DFT results

H-covered Si(001)-(2×1) with rebonded SB step edges, apart from the reacting sites, reaction Si2H6(g) → SiH3* + SiH3* (dissociative adsorption) at the two atoms of the upper terrace's last dimer (bare Si and bare Si), surface cell area 4.73 nm²; transition-state theory on HSE06-D3(BJ)//r²SCAN+rVV10 (remark: r2SCAN+rVV10 missed its lab check on barriers); log10 of the rate of crossing the barrier in s⁻¹ (from the gas at 1 Torr, per free site, 400 °C): 1.1; log10 of the rate of crossing the barrier in s⁻¹ (from the gas at 1 Torr, per free site, 600 °C): 1.2; log10 of the rate of crossing the barrier in s⁻¹ (from the gas at 1 Torr, per free site, 800 °C): 1.4; log10 of the rate of crossing the barrier in s⁻¹ (from the gas at 1 Torr, per free site, 1000 °C): 1.5; log10 of the rate constant of crossing the barrier in s⁻¹ (from the adsorbed state, 400 °C): 8.6; log10 of the rate constant of crossing the barrier in s⁻¹ (from the adsorbed state, 600 °C): 9.5